DFT results

When dissolved Mn in TaN in P-6m2 (rich limits set by the pure elements or spontaneous vacancies, ignoring other compounds) is calculated with PBEsol on r²SCAN geometries (remark: the same calculation in r2SCAN missed its lab check), the equilibrium activation energy for diffusion by the N vacancy mechanism, relative to its most stable site (Ta-rich limit) is 8.28 eV and the activation energy for N-vacancy-mediated diffusion at equilibrium under N-rich conditions, referenced to the most stable site is 16.28 eV.